compound; space group; case; theory; remark; result
interstitial O in amorphous InGaZnO4 (cooled at 270 K/ps); -; at a site where it rests at charge 0 as a peroxide ion, with O bonded to Zn at 1.91 Å, Zn at 1.98 Å, and O bonded to Ga at 1.91 Å, Zn at 2.16 Å, Fermi level at the conduction band minimum, against ½O2; r2SCAN; "a learned potential made the glass; not checked against measurements, and a related check on crystals missed; a single hole may be bound too weakly; one site in one model"; ΔEf (charge -1) -0.29 eV
clean (111) facet of Cu; -; "reaction RuO4 → RuO3* + O* at a full inhibitor layer of (dimethylamino)dimethyl(octyl)silane (bound by SiMe2(nOct)(NMe2) → SiC12H28N* + ½ H2; 1.3 per nm²), less one molecule per cell,, 1.48 nm² supercell"; r²SCAN+rVV10; -; "Bader net atomic charge of the reacting Ru at the saddle point 1.46 e; Bader net atomic charge of the reacting O at the saddle point -1.03 e"
V_O in amorphous Ga-Zn-O (Ga:Zn = 5:1 at. ratio); -; Δμ = 0 relative to ½O2, EF = CBM, sample 1 with 174 atoms; r2SCAN; "a learned potential made the glass; not checked against measurements"; formation energy E^f[X^q] of the lowest-energy site, q = 0 2.91 eV
the reaction Mo(NH3)(Cp)* → Mo(NH3)* + (Cp)* on Mo/N-terminated β-Mo2N(001); -; -; harmonic transition-state theory on r²SCAN+rVV10//rev-vdW-DF2; "the same calculation in rev-vdW-DF2 missed its lab check on barriers; DFT didn't follow the whole path"; "base-10 logarithm of the forward reaction rate constant in s⁻¹ at 200 °C 3.2; base-10 logarithm of the forward reaction rate constant in s⁻¹ at 300 °C 4.9; base-10 logarithm of the forward reaction rate constant in s⁻¹ at 400 °C 6.0; log10 kb (s⁻¹ per site, unit coverages) at 300 °C 4.1"
fluorinated m-HfO2(-111) slab with F coverage of 18.3 nm⁻²; -; one impact of a neutral 50 eV Ar atom, incident along the normal, on a line that passes 1.14 Å from F 1.0 Å above the top and 1.30 Å from Hf 0.5 Å below the top, slab at 0 K; r²SCAN+rVV10 on r²SCAN geometries; "not checked against measurements; one trajectory, not a mean"; lasting energy change (of the relaxed slab holding the Ar and whatever left it, at rest, over the untouched slab and the free projectile) 7.51 eV
free-standing (111) slab of monoclinic (P21/c) ZrO2 with 5 cation layers; -; adsorbate: O as peroxide, atoms added per face per cell: 1, cell area: 49 Å²; r²SCAN+rVV10; "not checked against measurements; rough"; triplet–singlet energy difference (positive when the singlet is lower) 3.3 eV
amorphous Al2O3 with 7.2 OH per nm²; -; reaction Mo(MeCp)(CO)2(NO) → Mo(MeCp)(CO)(NO)* + CO (Mo(MeCp)(CO)2(NO) = dicarbonyl(methylcyclopentadienyl)(nitrosyl)molybdenum), 1.11 nm² cell; HSE06-D3(BJ)//r²SCAN+rVV10; "not checked against measurements; one patch of a glass that a learned potential made; the slab has a lower form"; "ΔE_rxn (separated reactants → adsorbed products) -0.39 eV; reaction energy between isolated reactants and isolated products -0.17 eV; energy of desorption of the volatile product 0.21 eV"
Al(CH3)2Cl on W(110); -; -; rev-vdW-DF2; some starts fell apart, so it may be short-lived; "nearest surface W distance from adsorbate Al 2.73 Å; nearest surface W distance from adsorbate C 2.52 Å; nearest surface W distance from adsorbate Cl 2.54 Å; d_max(Al-C) within the adsorbate 2.05 Å; intramolecular Al–Cl bond length of the adsorbed species 2.34 Å"
pristine m-WO3(001); -; ordered monolayer of the alcohol C12H26O (R-OH → RO* + H*, R = dodecyl, H* on a surface anion); rev-vdW-DF2; "this kind of calculation missed its lab check; at one density or more, protons moved, so the layer isn't quite the equation's product"; energetically most favourable coverage on a per-molecule basis, of 1.84 and 3.69 3.69 molecules/nm²
Ta vacancy in amorphous Cu50Ta50; -; averaged over sites; r2SCAN; "not checked against measurements; a learned potential made the glass; only 2 sites gave a value; sites were chosen for an easy hop of the host's atom"; ΔEf relative to bulk tantalum 2.32 eV
Cl-covered Si(001)-2×1; -; "reaction Ge2H6(g) + Cl* → GeH3* + GeH3Cl(g) (exchange with a surface group; the two bonds swap partners) at a surface Ge atom next to Si, 2.36 nm² cell"; rev-vdW-DF2//r²SCAN+rVV10; "not checked against measurements; includes a rearrangement after desorption"; energy required to desorb the gaseous product -0.14 eV
polar orthorhombic (Pca21) Hf0.5Zr0.5O2 with Y on 6.25% of the cation sites and compensating vacancies on 1.56% of the O sites; -; (001) film at -3% biaxial strain, one quasi-random Hf15Zr15Y2O63 cell, lowest unconstrained path found for polarization reversal in 32 formula units; HSE06 on r²SCAN+rVV10 geometries; "not checked against measurements; the path passes a structure below both polar states"; polarisation switching barrier 26.1 meV per formula unit
free-standing (100) slab of monoclinic (P21/c) Hf0.5Zr0.5O2 with 6 cation layers; -; interleaved Hf and Zr planes, top and bottom surfaces each with 1 H2O adsorbed per 27 Å² cell; r²SCAN+rVV10; not checked against measurements; "layer-averaged bond length for cation layer 1 (layer 1 outermost, both faces averaged) 2.111 Å; layer-averaged bond length for cation layer 2 (layer 1 outermost, both faces averaged) 2.133 Å; layer-averaged bond length for cation layer 3 (layer 1 outermost, both faces averaged) 2.134 Å"
orthorhombic GeSe; -; Ti substitutional on Ge (Ti_Ge); r²SCAN+rVV10; the spin is unsure; "number of unpaired electrons per defect of charge +2 0.0; number of unpaired electrons per defect of charge +1 1; number of unpaired electrons per defect of charge 0 2; number of unpaired electrons per defect of charge -2 2; Ti site-projected magnetic moment inside the PAW augmentation sphere, defect charge +1 0.95 μ_B; Ti site-projected magnetic moment inside the PAW augmentation sphere, defect charge 0 1.47 μ_B"
a 4-layer stack of MoS2 in AbA BcB CaC AcA stacking; -; sites lettered from the bottom, anions in capitals; HSE06 on r²SCAN+rVV10 geometries; not checked against measurements; "average electrostatic potential at the atoms of layer 2 relative to those of layer 1 (layers numbered from the bottom) -43.4 mV; average electrostatic potential at the atoms of layer 3 relative to those of layer 2 (layers numbered from the bottom) -51.9 mV; average electrostatic potential at the atoms of layer 4 relative to those of layer 3 (layers numbered from the bottom) -7.5 mV"
amorphous In-Ga-Zn-O (In:Ga:Zn = 5:1:6); -; "In atom (bonded to 5 O; 3.57 Å from the defect) at an O vacancy (charge +2; the missing O was bonded to 1 In and 3 Zn; nearest metals Zn at 2.0 Å, In at 2.3 Å, Zn at 2.4 Å, Zn at 2.5 Å and In at 3.6 Å)"; LAK on r²SCAN geometries; "such values missed their lab check, which had only other elements; a learned potential made the glass"; C_Q (e²qQ/h) of ¹¹⁵In -74 MHz
rutile-structured TiO2 with 2 aluminum substituted for titanium and 1 missing oxygen atom per 16 formula units; -; most stable configuration found, (100)-oriented film coherently strained on RuO2, P1 symmetry, axes of the ideal rutile cell, monodomain, 0 K, fixed strain; LDA; "the same calculation in r2SCAN+rVV10 missed its lab check; the rutile cell can't hold a distortion that may lower it; the cell is polar, so this may be a frozen ferroelectric's response; undoped rutile TiO2 comes out much too soft"; "lowest principal static k-value 55.6; second-largest eigenvalue of the total (electronic + ionic) dielectric tensor 84.6; maximum principal static relative permittivity 92.2"
amorphous In-Ga-Zn-O (In:Ga:Zn = 3:2:1); -; "O atom (bonded to 3 In; 3.10 Å from the defect) at an O vacancy holding two H (charge 0; as two H on metals; the missing O was bonded to 2 In, 1 Ga and 1 Zn; nearest metals Zn at 1.9 Å, Ga at 2.1 Å, In at 2.5 Å, In at 3.1 Å and In at 3.6 Å)"; HSE06 on r²SCAN geometries; "such values missed their lab check; a learned potential made the glass"; ¹⁷O NMR quadrupolar coupling parameter C_Q 5.31 MHz
amorphous In-Ga-Zn oxide (In:Ga:Zn = 4:2:3); -; "In atom (bonded to 5 O; to 6 O without the defect; 2.06 Å from the defect) at an O vacancy (charge 0; the missing O was bonded to 2 In and 2 Zn; nearest metals In at 2.1 Å, Zn at 2.1 Å, Zn at 2.6 Å, In at 3.2 Å and In at 3.5 Å)"; HSE06 on r²SCAN geometries; "such values missed their lab check, which had only other elements; a learned potential made the glass; it may ionize in a larger cell; includes a lasting rearrangement of the glass"; C_Q (e²qQ/h) of ¹¹⁵In 363 MHz
gaseous AlMe3(PMe3); -; name: trimethyl(trimethylphosphine)aluminium; ωB97X-D3(BJ); -; zero-point energy correction 6.040 eV
an isolated pair of neutral Ar and Se atoms; -; lowest electronic state found, head-on collision, by centre-of-mass energy; scalar-relativistic PBE0; not checked against measurements; "apsis of the collision at 1000 eV 0.527 Å; apsis of the collision at 3000 eV 0.3533 Å"
reaction of adsorbed cyclo[C(CHCH3)CHCHCHCH] with adsorbed O to adsorbed cyclo[C(CHCH2)CHCHCHCH] and OH on Ru(10-11); -; -; harmonic transition-state theory on optB88-vdW//rev-vdW-DF2; the same calculation in rev-vdW-DF2 missed its lab check on barriers; "log10 k_fwd (s⁻¹ per site, unit coverages) at 200 °C 0.3; log10 k_fwd (s⁻¹ per site, unit coverages) at 300 °C 2.5; log10 k_fwd (s⁻¹ per site, unit coverages) at 400 °C 4.0; log10 kb (s⁻¹ per site, unit coverages) at 300 °C 3.7"
amorphous SiO2 with 4.1 OH/nm²; -; "bis(tert-butylimido)bis(dimethylamido)molybdenum adsorbed on a full inhibitor layer of butylphosphonic acid (bound by BuPO3H2 + OH* → PC4H10O3* + H2O; 3.4 per nm²), 1.45 nm² supercell"; transition-state theory on ωB97M-V//r²SCAN+rVV10; "not checked against measurements; one patch of a glass that a learned potential made; the slab has a lower form; with estimated vibrations"; "molecular desorption activation energy from the local Arrhenius slope at 250 °C 0.96 eV; log10(k_des/s⁻¹) for molecular desorption at 150 °C 8.2; log10(k_des/s⁻¹) for molecular desorption at 250 °C 10.5; log10(k_des/s⁻¹) for molecular desorption at 350 °C 11.9"
amorphous TiO2 with 4.1 OH/nm²; -; butanal adsorbed, 1.46 nm² supercell; r²SCAN+rVV10; one patch of a glass that a learned potential made; "shortest distance from the molecule's O to the surface's Ti 2.17 Å; sum of the Bader net atomic charges over the adsorbed molecule 0.07 e"
amorphous In-Ga-Zn-O (In:Ga:Zn = 3:1:1); -; "In atom (neighbours O at 2.05, 2.12, 2.13, 2.15 and 2.35 Å; nearest metal In at 3.10 Å; 2.44 Å from the defect) at interstitial H (charge +1; as a hydroxyl; nearest metals In at 2.4 Å, In at 2.8 Å, Zn at 2.8 Å, In at 2.8 Å and In at 2.9 Å)"; LAK on r²SCAN geometries; "such values missed their lab check, which had only other elements; a learned potential made the glass"; "C_Q (e²qQ/h) of ¹¹⁵In -187 MHz; EFG asymmetry parameter η 0.38"
In-Ga-O in the amorphous phase (In:Ga at. ratio 1:2); -; "O atom (bonded to 3 Ga; 3.58 Å from the defect) at an O vacancy (charge 0; the missing O was bonded to 4 Ga; nearest metals Ga at 1.8 Å, Ga at 2.1 Å, Ga at 2.3 Å, Ga at 2.3 Å and Ga at 3.2 Å)"; r2SCAN; "such values missed their lab check; a learned potential made the glass"; "¹⁷O NMR quadrupolar coupling parameter C_Q 6.08 MHz; EFG asymmetry parameter η 0.31"
RuAl; Pm-3m; C bound to the Al vacancy, 4 Ru and 1 Al around C, counting Al vacancy formation relative to pure Al, C supplied by CH4 with loss of H2; r²SCAN+rVV10 on rescaled r²SCAN geometries; not checked against measurements; "dissolution energy neglecting zero-point vibrations 5.22 eV; impurity solution energy after r2SCAN zero-point correction 4.65 eV"
a single Ir adatom at an A step (with a square microfacet) of Ir(111); -; -; transition-state theory on RPBE with r²SCAN+rVV10's prefactor; the same calculation in r2SCAN+rVV10 missed its lab check on barriers; "terrace diffusion hop rate per path at 25 °C 1.2e+06 s⁻¹; terrace diffusion hop rate per path at 100 °C 2.3e+07 s⁻¹; terrace diffusion hop rate per path at 250 °C 6.5e+08 s⁻¹; terrace diffusion hop rate per path at 400 °C 4.1e+09 s⁻¹"
amorphous In-Ga-Zn-O (In:Ga:Zn = 10:1:1); -; "Ga atom (bonded to 4 O; 3.59 Å from the defect) at an O vacancy holding two H (charge +2; as one H on metal and a hydroxyl; the missing O was bonded to 3 In; nearest metals In at 1.8 Å, In at 2.3 Å, In at 2.3 Å, In at 3.2 Å and In at 3.6 Å)"; LAK on r²SCAN geometries; "such values missed their lab check; a learned potential made the glass"; C_Q(⁷¹Ga) 13.0 MHz
amorphous In-Ga-Zn-O (In:Ga:Zn = 2:2:1); -; "Zn atom (bonded to 4 O; to 5 O without the defect; 2.36 Å from the defect) at interstitial H (charge +1; as a hydroxyl; nearest metals Ga at 2.3 Å, Ga at 2.3 Å, Zn at 2.4 Å, Zn at 2.5 Å and In at 2.6 Å)"; HSE06 on r²SCAN geometries; "such values missed their lab check; a learned potential made the glass; includes a lasting rearrangement of the glass"; QCC C_Q for Zn-67 23.5 MHz
reaction Ru(C6H6)(chd)(g) + 3 [AlH(CH3)2]2(g) → RuAl6(s) + 2 C6H6(g) + 1/2 H2(g) + 5 CH3(g) + 7 CH4(g); -; chd: 1,3-cyclohexadiene; RPBE//rev-vdW-DF2; this method missed its lab check, putting depositions too far uphill; "ΔE_elec of reaction 1.49 eV; ΔG at 200 °C with each gas at 1 bar -4.83 eV; ΔG at 300 °C with each gas at 1 bar -6.08 eV; ΔG at 400 °C with each gas at 1 bar -7.31 eV"
zinc-blende CdTe; F-43m; Zn on Cd's site, neutral, 1e20 defects/cm³; PBEsol (partly with r²SCAN force constants) + T-matrix and Boltzmann transport; "the same calculation in r2SCAN missed its lab check; a lower structure may have been missed; this charge state may not be the stable one"; "300 K lattice thermal conductivity with phonon MFPs boundary-limited to 20 nm 1.30 W/m·K; 300 K lattice thermal conductivity with phonon MFPs boundary-limited to 100 nm 2.40 W/m·K; 300 K lattice thermal conductivity with phonon MFPs boundary-limited to 1000 nm 4.19 W/m·K"